Calculated properties

chlorine at the Σ13 (510)[001] symmetric tilt boundary of face-centered cubic Cu, 1 solute atom per 0.98 nm² / r2SCAN (remark: only its sign was checked against measurements) / change in ideal work of separation per segregant atom, Rice-Wang thermodynamic model, segregant remaining at its as-fractured site (negative if embrittling) -2.73 eV / areal change in separation energy caused by the solute, with no solute rearrangement to other sites on the fracture surface -0.45 J/m^2
Al8Mo3 (space group C2/m), off-center N on Mo's site, the 2a Mo site, cell with β = 101° / PBEsol + defect scattering theory (remark: not checked against measurements; only the initial slope, as a whole at.% may add far less; may not be converged with the cell's size; a host atom left its site as it relaxed) / average residual resistivity per at.% over crystal directions, dilute limit 2490 μΩ cm per at.%